Calculated properties

Calculations on an O atom (bonded to 2 In and 2 Ga at 1.88 to 2.27 Å) in amorphous indium-gallium oxide (2:1 In:Ga) (defect-free quenched configuration #5) with LAK on r2SCAN geometries (remark: such values missed their lab check; a learned potential made the glass) yield a C_Q(¹⁷O) of 1.38 MHz.
Calculations on a surface In atom (bonded to 5 O, and to O of the adsorbate; 1.0 Å below the adsorbate-free surface's top heavy atom; one of 3 alike) beside reacted H2O2 (split into HO2 (on In) and H (on O)) on In$_2$O$_3$(111) (bixbyite, clean surface) (coverage 0.56 × 10¹⁴ cm⁻²) with PBEsol ΔSCF on r2SCAN+rVV10 geometries (remark: other products may be lower) yield an In 3d5/2 CLS relative to the substrate component of 0.20 eV.
With rev-vdW-DF2//r2SCAN+rVV10, we obtain for the reaction N-SiBr3* + NH3 → N-SiBr2(NH2)* + HBr (co-reactant's ligand exchange; following N-H* + SiBr4 → N-SiBr3* + HBr; the grafted Si is bonded to one NH of the surface) on (0001) face of β-Si$_3$N$_4$ bearing 6.0 NH$_2$ and 6.0 NH per 100 Å² (slab area 1.50 nm² per cell) (remark: r2SCAN+rVV10 missed its lab check on barriers) an E(TS) − E(adsorbed reactants) of 0.55 eV, an E(TS) − E(separated reactants) of 0.16 eV, a reverse energy barrier starting from an intermediate of 0.42 eV and an overall ΔE‡ including the desorption step (greatest rise from any state to any that follows it) of 0.68 eV.
With TASK, we obtain for missing O atom with 2 H atoms added, near the boundary of amorphous SiO$_2$ on amorphous InGaZnO$_4$ (z = 5.6 Å into amorphous SiO$_2$, with z = 0 at interface 2) (remark: one site in one model; a metastable level in HSE06; the same calculation in HSE06 missed its lab check) an E$_t$ − E$_v$ (+2/0), a-InGaZnO$_4$ of 0.80 eV.